DFT results

Al8 La3 Sr1 in R3m by DFT-r2SCAN -> Sr 4d partial density of states at the Fermi level per eV per Sr atom 0.52, La 5d partial density of states at the Fermi level per eV per La atom 0.94, La 4f partial density of states at the Fermi level per eV per La atom 0.12, Al 3p partial density of states at the Fermi level per eV per Al atom 0.42
In1 Pt4 Zn3 in I4/mmm by DFT-r2SCAN -> Pt 5d partial density of states at the Fermi level per eV per Pt atom 0.14, Zn 3d partial density of states at the Fermi level per eV per Zn atom 0.008, In 5s partial density of states at the Fermi level per eV per In atom 0.060, In 5p partial density of states at the Fermi level per eV per In atom 0.27
Cu1 In1 Ti1 in Cmcm by DFT-r2SCAN -> Ti 3d partial density of states at the Fermi level per eV per Ti atom 1.01, Cu 3d partial density of states at the Fermi level per eV per Cu atom 0.080, In 5s partial density of states at the Fermi level per eV per In atom 0.017, In 5p partial density of states at the Fermi level per eV per In atom 0.18
Ga3 Ge2 Rh1 Sc2 Y1 in Amm2 by DFT-r2SCAN -> Ge 4p partial density of states at the Fermi level per eV per Ge atom 0.065
MAB phase Mo₂AlB₂ by DFT-r2SCAN -> Mo 4d partial density of states at the Fermi level per eV per Mo atom 0.76, Al 3p partial density of states at the Fermi level per eV per Al atom 0.073, B 2p partial density of states at the Fermi level per eV per B atom 0.091
Hf2 In1 Pd9 in P4/mmm by DFT-r2SCAN -> Hf 5d partial density of states at the Fermi level per eV per Hf atom 0.31, Pd 4d partial density of states at the Fermi level per eV per Pd atom 0.075, In 5s partial density of states at the Fermi level per eV per In atom 0.082, In 5p partial density of states at the Fermi level per eV per In atom 0.17
TbNiC2 in Amm2 by DFT-r2SCAN -> Tb 5d partial density of states at the Fermi level per eV per Tb atom 0.45, Ni 3d partial density of states at the Fermi level per eV per Ni atom 0.30, C 2p partial density of states at the Fermi level per eV per C atom 0.15
Ba1 Ge1 Rh2 Sn1 in I4mm by DFT-r2SCAN -> Ba 5d partial density of states at the Fermi level per eV per Ba atom 0.20, Rh 4d partial density of states at the Fermi level per eV per Rh atom 0.23, Sn 5s partial density of states at the Fermi level per eV per Sn atom 0.021, Sn 5p partial density of states at the Fermi level per eV per Sn atom 0.29, Ge 4s partial density of states at the Fermi level per eV per Ge atom 0.042, Ge 4p partial density of states at the Fermi level per eV per Ge atom 0.15
LaAg2Zn3 in Cmcm by DFT-r2SCAN -> La 5d partial density of states at the Fermi level per eV per La atom 1.32, La 4f partial density of states at the Fermi level per eV per La atom 0.15, Ag 4d partial density of states at the Fermi level per eV per Ag atom 0.054, Zn 3d partial density of states at the Fermi level per eV per Zn atom 0.008
Ba2 Bi1 N1 Pt1 in P4/mmm by r²SCAN+rVV10 -> Ba 5d partial density of states at the Fermi level per eV per Ba atom 0.13, Pt 5d partial density of states at the Fermi level per eV per Pt atom 0.30, Bi 6s partial density of states at the Fermi level per eV per Bi atom 0.009, Bi 6p partial density of states at the Fermi level per eV per Bi atom 0.33, N 2p partial density of states at the Fermi level per eV per N atom 0.31
Sn3 Sr2 Zn5 in Ibam by DFT-r2SCAN -> Sr 4d partial density of states at the Fermi level per eV per Sr atom 0.30, Zn 3d partial density of states at the Fermi level per eV per Zn atom 0.008, Sn 5s partial density of states at the Fermi level per eV per Sn atom 0.030, Sn 5p partial density of states at the Fermi level per eV per Sn atom 0.34
Al1 Au4 Ga1 in P2₁/c by DFT-r2SCAN -> Au 5d partial density of states at the Fermi level per eV per Au atom 0.082, Ga 4s partial density of states at the Fermi level per eV per Ga atom 0.10, Ga 4p partial density of states at the Fermi level per eV per Ga atom 0.37, Al 3p partial density of states at the Fermi level per eV per Al atom 0.36